Simulation summary

When a surface O atom (bonded to H and Si; accepting an H bond from O, donating an H bond to O; level with the surface's top heavy atom; one of 5 alike) of α-quartz SiO2(10-10) with 7.6 vicinal silanols per nm² is calculated with r2SCAN ΔSCF on r2SCAN+rVV10 geometries (remark: its lab check passed, but had no case like this), the oxygen 1s ionisation energy referred to the vacuum level and calibrated against one measured line is 538.27 eV, the O 1s BE shift from the substrate signal is 0.15 eV, the O 1s XPS shift due to initial-state effects, measured from the substrate's own peak is -0.28 eV and the O 1s XPS shift due to final-state effects, measured from the substrate's own peak is 0.43 eV.